First-principles data

Crystal	Symmetry	Case	Method	Remark	Result
PbOF	P-4m2	(0 0 1) face	r2SCAN meta-GGA	-	VBM depth below vacuum 5.56 eV
HfZrGe2	P21/c	-	r2SCAN meta-GGA	-	total magnetic moment per atom 0.00 μB/atom
Bi₂La₂K₂O	I4/mmm	-	HSE06 hybrid DFT	-	theoretical bandgap energy 0.00 eV
CoThGe	Pnma	(0 1 0) face	PET-MAD	-	NH₃ dissociation TS energy from a machine-learning potential on structures it optimized -0.18 eV; MLIP molecular adsorption energy of NH₃ (MLIP-relaxed structures) -1.10 eV; co-adsorption energy of neighbouring NH₃ fragments from a machine-learning interatomic potential at its own optimised geometries -1.27 eV
UAl4	Imma	-	r2SCAN meta-GGA	-	largest local moment 2.38 μ_B; μ_0M 0.00 T; absolute DOS spin polarization at E_F 0.0 %; energy change from FM to the most stable non-FM ordering -89 meV per magnetic atom
H/Si₄/H stack (1% compressive strain, 1.5E13 electrons/cm²)	-	-	Quantum ESPRESSO (PBE, charged gate)	-	energy-gap Stark shift -28 meV; gate voltage 2.04 V; capacitive equivalent thickness 1.70 nm
SmRu2	Fd-3m	(111) surface	RPBE	on (111), nearest to Ru and Sm	RPBE activation energy for N₂ dissociation from the gas phase 0.24 eV
AuThAs	P4/nmm	(1 1 0) face	r2SCAN+rVV10	-	surface energy σ 1.11 J m⁻²
PtCs₆Te	Amm2	-	rev-vdW-DF2	-	enthalpy of formation -0.38 eV per atom
Ag₂LaSi₂	I4/mmm	(1 0 3) face	GGA-PBE	-	vacuum work function 3.84 eV
KBICl₃	P2₁	-	r2SCAN+rVV10	-	enthalpy of formation -1.34 eV per atom
Pt₂Hf	I4/mmm	(1 1 0) face	r2SCAN meta-GGA	-	vacuum work function 4.45 eV
NaAgSc2O4	P-3m1	-	r2SCAN meta-GGA	-	atomic volume 12.7 Å3/atom
InAs: InAs with 4 As added, in charge state +1, structure 089711	-	-	our DFT code (PBEsol)	-	net change in energy since the start -0.71 eV
BiRbO₂	C2/c	-	r2SCAN+rVV10	-	enthalpy of formation -1.51 eV per atom
4H-SiC grown at T = 2100 °C with anion share 1 and doped with Al to 10^20.3 cm^-3	-	-	our DFT code (r2SCAN)	-	log₁₀ of the hole density in cm⁻³ 20.11; acceptor energy level 0.160 eV; supersaturation Δμ -0.262 eV
Y₂O₃ with a vacant four-coordinated site next to hafnium and aluminum under Δμ(O) = −2 eV conditions	-	-	VASP (PBEsol, Makov-Payne)	-	energy depth of the first captured electron 1.82 eV; ionic relaxation energy for the first excess electron 0.893 eV; optical detrapping energy of the first captured electron 2.71 eV; effective correlation energy U_eff 0.625 eV
Bi in the Si(001) surface at a strain of +2% and Br chemical potential Δμ = −0.42 eV	-	-	our DFT code (r2SCAN)	-	surface energy per unit area 0.731 J m⁻²; threshold chemical potential for clearing -1.11 eV; average surface stress σ_s 0.0902 N/m; absolute chemical potential offset from the nearest phase boundary 0.66 eV; energy change on segregation -1.98 eV
Sn₃SrS₄	R3	-	r2SCAN meta-GGA	-	total magnetic moment per atom 0.00 μB/atom
Mo₂SrLi₂N₄	R-3m	-	r2SCAN meta-GGA	-	atomic volume 10.3 Å3/atom
W₆Sc₃MgN₁₂	P312	(0001) face	RPBE	-	RPBE-calculated oxygen adsorption energy ΔE_O* 1.19 eV
Ag3Pd/Au/Ag(111), 150 °C	-	-	our DFT code (PBE)	-	minimum exchange energy with the second layer -0.59 eV; adsorption energy (ΔE_ads) for CO -1.37 eV; C–O stretching wavenumber of CO adsorbed at a top site 2034 1/cm
WC gate on 2.8 nm of HfO₂ over 0.4 nm of interfacial SiO₂	-	-	GGA-PBEsol	-	W_sep 2.21 J m⁻²
Cd₃Lu₂Gd	P4/mmm	-	r2SCAN meta-GGA	-	theoretical bandgap energy 0.00 eV